DFT results

Y3Rh2Si3 (yttrium rhodium silicide) in No. 63, dilute-limit Fe incorporation by DFT-r2SCAN (remark: it replaces Rh) → enthalpy of dissolution per solute atom at saturation 0.18 eV, solute relaxation volume -0.8 Å³ per solute atom, solute magnetic moment 2.5 Bohr magnetons
Ni-Ir compound Ni4Ir3 in No. 139, (103) surface plane, outermost layer half a layer of Ir, subsurface Ir and Ni by DFT-r2SCAN → μ_loc (topmost Ir atoms) 0.81 Bohr magnetons, μ_loc (topmost Ni atoms) 0.96 Bohr magnetons